Simulation summary

compound	case	theory	remark	isotropic part of the ⁷⁵As hyperfine interaction [MHz]	⁷⁵As dipolar hyperfine coupling A$_{dip}$ (A∥ = A$_{iso}$ + 2A_dip) [MHz]
GaAs	W$_{\mathrm{Ga}}$ center, charge 0, spin 1/2, about D2d symmetry, nucleus: As with 4 Ga at 2.45 to 2.46 Å, 4.7 Å from the atom with the most spin, mean of 4 alike	hybrid DFT (HSE06)	the ground state is unsure; the isotropic part lacks core polarization; in a test radical the isotropic part was over 25% off the all-electron value	4.75	0.50